Calculated properties

Experimentally, SnS (Pnma) has a formation enthalpy of -100 kJ/mol, or -0.5182 eV/atom (298 K).
Q: What does r²SCAN+rVV10 give for α-tin(II) sulfide in Pnma?
A: The energy of formation is -0.5 eV/atom.